crystal & space group & system & method & remark & result & experiment \\
\hline
HfO$_3$Sn & Pm$\bar{3}$m & pressurized to 3 GPa & DFT-PBEsol & - & directional harmonic mean hole mass ⟨1/m$_h$*⟩⁻¹ 0.362 mₑ & - \\
VSnS3Se & P3m1 & +1.2% shear strain between [11-20] and [1-100] & DFT-r2SCAN & - & magnetic moment 0.17 Bohr magnetons per atom & - \\
Sc$_2$Se$_2$Te & - & 2D form & DFT-r2SCAN & - & calculated E$_g$ 0.84 eV & - \\
O$_2$Ti & P2$_1$/c & with the lattice vectors of ZrO$_2$ & PW91+U & - & CBM effective mass 1.51 mₑ & unstrained O2Ti (anatase, I41/amd): electron mass 1 m_e (smallest effective mass, slightly oxygen-deficient) \\
Al$_6$MoNb & P4/mmm & pressurized to 16 GPa & DFT (LDA) & - & calculated E$_g$ 0.00 eV & - \\
AlB2-type NbB2 & P6/mmm & - & DFT (LDA) & - & atomic volume 8.9 Å^3/atom & - \\
HgLi$_3$ & Fm$\bar{3}$m & - & revPBE & - & lowest optical-branch frequency at the BZ center (negative for an imaginary mode) 174.5 cm^-1 & - \\
AgAs$_2$CaCo & I$\bar{4}$m2 & - & SevenNet-l3i5 (machine-learned potential) & - & atomic volume 19.1 Å^3/atom & - \\
AlGa$_2$InO$_6$ & R3 & R3 configuration, 50% heteroatomic pairs & PET-OMAD-S (machine-learned potential) & - & E$_{rel}$ (reference: R3 ordering, 54% unlike pairs) 10.54 meV/atom & - \\
MgO$_6$OsSr$_2$ & Fm$\bar{3}$m & strained +4.5% in shear between [110] and [001] & DFT-PBEsol & - & N(E) within ~0.2 eV of E$_F$ 0.430 states/eV per atom; DOS spin polarization near E$_F$ 46.16 %; max. atomic spin moment m$_s$ 1.095 Bohr magnetons; strain-induced change in total energy 6.071 meV/atom; tangential stress 3.545 GPa & - \\
Al$_3$Mg & Cmmm & biaxially strained by -3% in the (001) plane & DFT-PBE & - & atomic volume 17.2 Å^3/atom & - \\
Cd$_2$Hg$_2$S$_3$Se & P3m1 & - & DFT-PBEsol & without LO-TO splitting & highest phonon wavenumber at q = 0 (without LO–TO splitting) 282 cm^-1 & - \\
MoReS$_2$Se$_2$ & P$\bar{6}$m2 & - & rev-vdW-DF2 & - & atomic volume 18.7 Å^3/atom & - \\
O$_4$ScTa & Pnc2 & ε_[001] = -1.6%, uniaxial & HSE06+D3(BJ) & - & calculated E$_g$ (direct) 5.234 eV & - \\
S$_2$Se$_3$TeZn$_6$ & P3m1 & strained +3% in shear between [0001] and [1$\bar{1}$00] & HSE06@PBE & - & calculated E$_g$ 1.16 eV & - \\
GeSi & Pmm2 & - & GFN1-xTB (tight binding) & - & bulk modulus B 78 GPa & - \\